Calculations on the (100) tetragonal BaLaBi surface (space group No. 139) (film 4.9 angstroms in thickness) with r²SCAN yield a density of states within about 0.2 eV of the Fermi level of 1.987 states/eV per atom.
With r2SCAN+rVV10+SOC, we obtain for tetragonal Rh₅Cu (space group No. 123) a density of states within about 0.2 eV of the Fermi level of 1.253 states/eV per atom.
Calculations on a slab cut parallel to the (110) plane of Ca₅PdAu₄ (t ≈ 8 Å, outermost Au atoms replaced with Ag) with GGA-PBEsol yield a density of states within about 0.2 eV of the Fermi level of 0.582 states/eV per atom.
With LDA (VWN), we obtain for Y3IrAu2In3 (space group P-62m) a density of states within about 0.2 eV of the Fermi level of 0.703 states/eV per atom.